Calculated properties

| Formula | Space group | System | Method | Result |
|---|---|---|---|---|
| Li7O2I3 | I4/mmm | on the lattice of Li7O2Br3 | DFT (PBEsol) | mean distance to the nearest neighbour 2.118 Å; mean distance from the I site to its first shell of neighbours 2.808 Å |
| CsLuO2 | P6_3/mmc | on the lattice of RbLuO2 | r2SCAN meta-GGA | mean distance to the nearest neighbour 2.410 Å; mean distance from the Cs site to its 6 nearest neighbours 2.916 Å |
| Pt7Ag | Fm-3m | on the lattice of Pt7Ni | r2SCAN meta-GGA | mean distance to the nearest neighbour 2.759 Å; mean distance from the Ag site to its 12 nearest neighbours 2.759 Å |
| HfTiSe2Te2 | P2/m | +2% uniaxial strain along [010], other dimensions held | rVV10 | mean distance to the nearest neighbour 2.706 Å; shortest distance from Hf to its first shell of neighbours 2.706 Å; longest distance from Hf to its first shell of neighbours 2.889 Å |
| anti-Ruddlesden–Popper Ca4As2O | I4/mmm | on the lattice of Ca4P2O | r2SCAN meta-GGA | mean distance to the nearest neighbour 2.524 Å; mean distance from the As site to its 9 nearest neighbours 3.110 Å |
| Ta2CN | P3m1 | -3% biaxial strain in the (0001) plane, other dimensions held | r2SCAN meta-GGA | mean distance to the nearest neighbour 2.000 Å; shortest distance from N to its first shell of neighbours 1.995 Å; longest distance from N to its first shell of neighbours 2.065 Å |
| SiC | Imm2 | +3% biaxial strain in the (001) plane, other dimensions held | r2SCAN meta-GGA | mean distance to the nearest neighbour 1.795 Å; shortest distance from Si to its first shell of neighbours 1.926 Å; longest distance from Si to its first shell of neighbours 1.971 Å |
| Sn2GeSe3 | P3m1 | +1.6% biaxial strain in the (11-20) plane, other dimensions held | DFT (PBEsol) | mean distance to the nearest neighbour 2.830 Å; shortest distance from Ge to its first shell of neighbours 2.738 Å; longest distance from Ge to its first shell of neighbours 3.015 Å |
| TaZrCN | Pmm2 | on the lattice of HfZrCN | r2SCAN meta-GGA | mean distance to the nearest neighbour 2.282 Å; mean distance from the Ta site to its 6 nearest neighbours 2.270 Å |
| Zn2Hg4Se3S3 | P1 | on the lattice of Cd2Hg4Se3S3 | r2SCAN meta-GGA | mean distance to the nearest neighbour 2.515 Å; mean distance from the Zn site to its 4 nearest neighbours 2.458 Å |
| Pb4CdSTe4 | R-3m | +3% uniaxial strain along [1-100], other dimensions held | HSE06 hybrid DFT | mean distance to the nearest neighbour 3.103 Å; shortest distance from S to its first shell of neighbours 3.021 Å; longest distance from S to its first shell of neighbours 3.148 Å |
| LuWO4 | P2/c | +2.4% biaxial strain in the (010) plane, other dimensions held | r2SCAN meta-GGA | mean distance to the nearest neighbour 1.975 Å; shortest distance from Lu to its first shell of neighbours 2.248 Å; longest distance from Lu to its first shell of neighbours 2.314 Å |